DFT-r2SCAN predicts that the 12 O atoms (those within 4 Å of the defect) at interstitial H (charge -1; as H on metal; nearest metals Ga at 1.8 Å, In at 2.0 Å, Zn at 2.3 Å, Ga at 2.9 Å and In at 3.2 Å) in non-crystalline InGaZnO4 (remark: not checked against measurements; a learned potential made the glass; usually not the lowest form at this charge; includes a lasting rearrangement of the glass; without the cell's charged background, about 0.2 eV higher per unit of positive charge) has a mean initial-state chemical shift in O 1s binding energy with respect to the same sites in the defect-free host of -0.19 eV.